Simulation summary

reaction Ru(cod)(CO)3* → Ru(cod)(CO)2* + CO* on Ru(0001) precovered with 7.5 CO per nm², 1.59 nm² cell, cod: 1,5-cyclooctadiene by optB88-vdW//rev-vdW-DF2 (remark: the same calculation in rev-vdW-DF2 missed its lab check on clean surfaces' barriers; a ligand is bound by another atom than usual; the top lies below the separated reactants or products) -> activation barrier from the adsorbed reactant -0.01 eV
splitting of adsorbed SiClCH3 into adsorbed SiCH3 and one chlorine adatom on the silicon-terminated (210) face of HfSi (axis lengths b < c < a) by RPBE//rev-vdW-DF2 (remark: the saddle has no imaginary mode on a rigid slab; the top lies below the separated reactants or products) -> activation barrier from the adsorbed reactant 0.06 eV
reaction Ni(CH2CHCH)(Cp)* → Ni(Cp)* + CH2CHCH* on Ni/Si-terminated NiSi(010) (axes b < a < c) by rev-vdW-DF2 (remark: this method missed its lab check; an adsorbate's ring lies on the surface, and has nearly left its metal) -> activation barrier from the adsorbed reactant 0.61 eV
formation of Al(CH3CH(CH2)CH3)2* and acac* from (acac)Al(CH3CH(CH2)CH3)2* on RuAl(110) terminated by both Al and Ru atoms, acac: acetylacetonate by RPBE//rev-vdW-DF2 (remark: the barrier may be too low, as DFT didn't follow the whole path; DFT didn't follow the whole path; the reactant is unbound in this method, so this means little) -> activation barrier from the adsorbed reactant 0.92 eV
Ti(CH3)Cl3* → Ti(CH2)Cl3* + H* on Si-terminated C54-TiSi2(111) with 17.6 Ti/nm² preadsorbed, A = 1.36 nm² by r2SCAN+rVV10//rev-vdW-DF2 (remark: the same calculation in rev-vdW-DF2 missed its lab check on clean surfaces' barriers; the program warned about an electronic state; it may split as it lands) -> activation barrier from the adsorbed reactant 0.39 eV
reaction CoCp(CO)2* → Co(cyclo[CCHCHCHCH])(CO)2* + H* on Si-terminated CoSi2(111) precovered with 6.1 Co per nm², A = 1.49 nm² by RPBE//rev-vdW-DF2 (remark: an adsorbed state may be short-lived; it may split as it lands) -> activation barrier from the adsorbed reactant 0.62 eV
reaction Pt(CH2CHCH2)2* → Pt(CH2CHCH2)(CH2CHCH)* + H* on Si-terminated PtSi(011) (axes b < a < c) precovered with 3.8 CH2CHCH2 per nm², A = 1.58 nm² by optB88-vdW//rev-vdW-DF2 (remark: the same calculation in rev-vdW-DF2 missed its lab check on clean surfaces' barriers; the layer rearranges into a higher form than its reference, and a lower one may exist) -> activation barrier from the adsorbed reactant 1.75 eV, energy of the transition state less that on the clean surface, both relative to the gas 1.87 eV
reaction Ir(Cp)* → Ir* + (Cp)* on Ir(100) by optB88-vdW//rev-vdW-DF2 (remark: the same calculation in rev-vdW-DF2 missed its lab check; DFT didn't follow the whole path) -> activation barrier from the adsorbed reactant 1.42 eV
CH2CN* → CH2* + CN* on Hf/N-terminated HfN(100) by RPBE//rev-vdW-DF2 -> activation barrier from the adsorbed reactant 1.64 eV
dissociation of adsorbed HCOOH into adsorbed COOH and H on (CH3)3CN-precovered Mo(110) (2.9 (CH3)3CN per nm²), A = 1.75 nm² by RPBE//rev-vdW-DF2 (remark: the reactant is unbound in this method, so this means little) -> activation barrier from the adsorbed reactant 0.00 eV
the reaction CHCHCCHCHCHCC* → CHCHCCCHCHCC* + H* on Rh(100) by rev-vdW-DF2 (remark: this method missed its lab check; a much lower path may exist) -> activation barrier from the adsorbed reactant 1.15 eV
reaction Al(N(CH3)2)* → Al* + N(CH3)2* on Al/Cu-terminated θ-CuAl2(101) by RPBE//rev-vdW-DF2 -> activation barrier from the adsorbed reactant 0.44 eV